Simulation summary

| Compound | Symmetry | Case | Functional | Scalar surface stress ½ Tr f (positive if tensile) [N/m] |
|---|---|---|---|---|
| K2InCl5·H2O | Pnma | (210) slab, terminated by H over KClO | DFT (r2SCAN) | 0.1 |
| rock-salt HfN | - | (110) slab, terminated by a half-occupied layer of HfN over HfN | DFT (r2SCAN) | 3.1 |
| NbBa2N3 | C2/c | (010) slab, terminated by 2 Ba over 2 N, 2 Ba and 2 N | DFT (r2SCAN) | 1.1 |
| NbCoAs | Pnma | (001) surface, ending in Co over As | DFT (r2SCAN) | 2.9 |
| CdCu2SiSe4 | I-42m | (001) slab, terminated by a half-occupied layer of Cu over 2 Se | DFT (r2SCAN) | 0.1 |
| AlZrAu2 | Fm-3m | (110) slab, terminated by AlZrAu2 over AlZrAu2 | DFT (r2SCAN) | 3.7 |
| CuSb6O16S2 | P-1 | (010) slab, terminated by 2 O over Sb | r2SCAN+rVV10 | 0.5 |
| Al3Co2Fe | P4/mmm | (100) slab, terminated by a half-occupied layer of Al over FeCo2 | DFT (r2SCAN) | 1.8 |